- cubic Co23B6 in Fm-3m, no. 225, point defect V_B^{0}, cell size N_atoms = 29: DFT-PBEsol average displacement of first-nearest-neighbor atoms away from the defect site -0.049 angstrom, maximum host-atom displacement Δr_max 0.060 angstrom